Calculated properties

* intermediate in the aqueous cleavage of the W-O bond of WO2(OH)-OWO2OH (a cluster model of WO3) by HF with H3O⁺, 3 further explicit waters, etchant at 1 mol/L, its parts already together, a path on which the metal first binds the new group; at this point: with the bond whole and a new group other than water on the metal: B3LYP-D4/C-PCM W-O distance (bond to the leaving group) 1.929 Å, W-F distance (new bond) 1.923 Å, angle between the new bond and the bond to the leaving group 152 degrees